Simulation summary

Crystal  Symmetry  Case  Method  Remark  Result
HfTiO4  I-4m2, no. 119  SL with (m, n) = (1, 1)  SevenNet-l3i5 (machine-learned potential)  -  volume 13.0 Å³/atom
ZrTiSiGe  Pm, no. 6  -  revTPSS  doubtful: it includes the strain energy of another functional's geometry  formation energy -0.91 eV/atom
VSnSe2S2  Pm, no. 6  SL with (m, n) = (1, 1)  PBE+D3(BJ)  -  volume 21.3 Å³/atom
PbTl2GeTe2  -  two-dimensional crystal  PBE+D3(BJ)  -  formation energy 0.15 eV/atom
TaSiC2  P63mc  -  PET-OMAD-S (machine-learned potential)  -  formation energy 0.08 eV/atom
TaNbN2  Imm2, no. 44  SL with (m, n) = (1, 1)  PBE  -  formation energy -1.14 eV/atom
InGaSTe  -  two-dimensional crystal, 2L, parallel, top-layer S over bottom-layer Ga  PBE+D3(BJ)  doubtful  ionization energy 4.71 eV
In2IBr  Amm2  1 + 1 superlattice  PET-OMat-S+D3(BJ) (machine-learned potential)  -  shear modulus (Hill average) 8.70 GPa; Young's modulus (Hill average) 22.49 GPa; highest zone-centre vibration of the computed cell 95.53 cm⁻¹; Poisson's ratio (Hill average) 0.293; longitudinal speed of sound in a polycrystal 2.354 km/s; transverse speed of sound in a polycrystal 1.274 km/s